Calculated properties

noncrystalline SiO2 with a mixed termination of Me3SiO (2.1 per nm²) and OH (2.1 per nm²), etch step (*O)3Si(OH) + HF(g) + HF(g) → (*O)2SiF(OH) + *OH + HF(g) (HF breaking the Si-O back bond, with a second HF as the proton's relay), Si site, reactant r(Si-O) = 1.60, 1.61, 1.62, 1.65 Å, rupture of the 1.60 Å bond, A_cell = 1.45 nm²; r2SCAN+rVV10 (remark: one patch of a glass that a learned potential made; one site of one small amorphous model); HOMO level of the slab before the etch step (E_vac = 0): -7.00 eV; slab conduction band minimum (CBM) including surface states, relative to vacuum, before reaction: -1.40 eV; vacuum-referenced energy of the slab's highest occupied state after reaction and desorption of any volatile product: -6.91 eV; lowest unoccupied energy level of the slab relative to vacuum after the reaction step and removal of any gaseous product: -1.35 eV
H-passivated Si(110) with a single H on every outermost Si atom, reaction Si-H* + Ti(NMe2)4 → Si-Ti(NMe2)3* + HNMe2 (ligand exchange on a hydrogen-ended surface), calculated in a cell of 1.25 square nanometers; r2SCAN+rVV10 (remark: its k-points omit Γ, so the gap may be too wide); E_HOMO (slab, vs. vacuum, before reaction): -5.31 eV; lowest unoccupied orbital energy of the unreacted slab on the vacuum scale: -3.23 eV; E_HOMO − E_vac of the slab after the reaction step with any gaseous product removed: -4.28 eV; energy of the slab's lowest unoccupied state relative to the vacuum level after reaction and removal of any gas-phase product: -2.25 eV